Simulation summary

[DFT (PBEsol)] HfZrGe2O8 [I-4], -3% biaxial strain in the (001) plane, other dimensions held: strain energy = 36.99 meV/atom, average in-plane normal stress (+ tensile, − compressive) = -20.23 GPa
[DFT (PBEsol)] ordered Ba0.5Ca0.5F2 [No. 166], +1.5% biaxial (11-20) strain at constant perpendicular cell length (remark: doubtful): hole effective mass (harmonic mean over directions) = 3.609 m0
[HSE06@PBE] orthorhombic zinc chloride: theoretical bandgap energy = 5.43 eV
[DFT (PBE)] Sc3Co9Sn3Si2 [No. 189]: length of lattice vector a = 9.090 Å, lattice parameter c = 3.379 Å
[PW91] C54 titanium digermanide: DOS near EF (about ±0.2 eV) = 0.366 states/eV per atom
[DFT (PBEsol)] Na2IrO3 [C2/m]: atomic volume = 11.3 Å³/atom
[r2SCAN meta-GGA] silver (Ag) [No. 225]: Fermi velocity averaged over the Fermi surface = 14.63 10⁵ m/s
[DFT (PBEsol)] SnBi [No. 225]: B0 = 54 GPa
[DFT (PBEsol)] ordered In0.5Al0.5P0.5Sb0.5 [No. 115], -1% strain applied along the [100] axis: atomic volume = 26.9 Å³/atom
[DFT (PBEsol)] GeSi3O8 [C2/m], +1.5% biaxial strain in the (100) plane, other dimensions held: hole effective mass (harmonic mean over directions) = 1.270 m0, strain energy = 7.492 meV/atom, average in-plane normal stress (+ tensile, − compressive) = 10.08 GPa
[DFT (PBEsol)] ScBi2FeO6 [No. 146], -0.75% strain applied along the [0001] axis (remark: not the ground state): avg. transverse strain εT = 0.129 %
[DFT-LDA] ordered MoS0.25Te1.75 [No. 6]: atomic volume = 23.9 Å³/atom
[HSE06 hybrid DFT] aluminum tantalate (AlTaO4) [No. 60], +1% isotropic strain within the (001) plane: theoretical min. direct gap = 4.948 eV
[DFT (PBEsol)] ordered LiTa0.5Nb0.5O3 [No. 146], under uniaxial strain of +2% in the [0001] direction, other dimensions fixed: theoretical bandgap energy = 3.43 eV
[DFT (PBEsol)] divanadium hydride (V2H) [No. 141], -3% isotropic strain within the (001) plane: DOS near EF (about ±0.4 eV) = 0.690 states/eV per atom, average in-plane normal stress (+ tensile, − compressive) = -14.16 GPa
[optB88-vdW] VMoCl6 [No. 162], +2% isotropic strain within the (10-10) plane: theoretical bandgap energy = 0.00 eV
[DFT (PBE)] Ga2B3N3P2 [No. 8]: electron effective mass = 0.41 m0
[EAM (force field)] AlWMo [No. 44], under 8 GPa pressure: atomic volume = 16.4 Å³/atom
[PET-OMat-S+D3(BJ) (machine-learned potential)] PbBi6Se10 [No. 166]: B0 = 40 GPa
[PW91] Nd2Se3 [P-3m1]: magnetic moment = 1.20 Bohr magnetons per atom
[DFT (PBE)] LuMn6Al6 [No. 71]: magnetic moment = 0.00 Bohr magnetons per atom
[PET-OMAD-S+D3(BJ) (machine-learned potential)] Cd3F2Br2Cl2 [No. 69], -1% strain applied along the [010] axis: atomic volume = 27.3 Å³/atom
[GW (G0W0@PBEsol)] GeSiN2O [No. 8], -3.6% isotropic strain within the (001) plane: theoretical min. direct gap = 6.733 eV
[rev-vdW-DF2] NbWSe2Te2 [No. 156]: E_f = -0.45 eV/atom